Simulation summary

a-InGaZnO₄ cooled at a rate of 270 × 10¹² K/s, In atom (with a share of the trapped electrons; neighbours O at 2.09, 2.27, 2.28 and 2.39 Å; nearest metal Zn at 2.77 Å; 1.59 Å from the defect) at an O vacancy (charge 0; the missing O was bonded to 1 In, 1 Ga and 2 Zn; nearest metals In at 1.6 Å, Zn at 1.8 Å, Ga at 2.3 Å, Zn at 2.8 Å and Ga at 3.4 Å) by r²SCAN (remark: a learned potential made the glass) -> Δns in the atomic sphere relative to the same atom without the defect 0.17